First-principles data

formula; space group; case; functional; remark; result
a free-standing (010) film of 6 cation layers cut from monoclinic (P21/c) ZrO2; -; in-plane lattice relaxed, with areas as cut, bare; LDA on r2SCAN+rVV10 geometries; not checked against measurements; "surface energy σ (mean of both faces) 1.49 J/m2; E_rel (reference: bulk monoclinic P21/c) 415.0 meV per cation; abs. face-to-face vacuum-level offset 0.00 eV"
WSi2; -; (3 3 -2) surface, C11b structure, unreconstructed, vicinal to (110), third lowest-energy edge termination in PBEsol at midway chemical potentials, whose least coordinated atom is W with 5 neighbours, with 1 fewer Si atom per period than the crystal and its terraces would have; RPBE on rescaled PBEsol geometries; not checked against measurements; surface energy σ (chemical potentials midway between the pure elements' limits) 2.53 J/m2
nickel monosilicide (102) surface; Pnma; outer planes as cut: Si/Si/Ni/Si at depths of 0.0/0.1/0.3/0.4 Å, axes: 5.2 × 3.4 × 5.6 Å; rev-vdW-DF2; not checked against measurements; "surface energy σ (at mid-range chemical potentials) 2.41 J/m2; surface energy σ (Si-poor limit) 2.48 J/m2; surface energy σ (Si-rich limit) 2.34 J/m2"
free-standing (100) slab of antipolar orthorhombic (Pbca) HfO2 with 6 cation layers; -; Miller indices referred to a 10.0 × 5.2 × 5.0 Å cell, under +1.5% biaxial strain, clean surfaces; LDA on r2SCAN+rVV10 geometries; "not checked against measurements; it may have no barrier to the lower form; only metastable"; "surface energy σ (mean of both faces, relative to the equally strained crystal) 2.06 J/m2; energy above the unstrained bulk P21/c phase 649.3 meV per cation; abs. face-to-face vacuum-level offset 0.00 eV"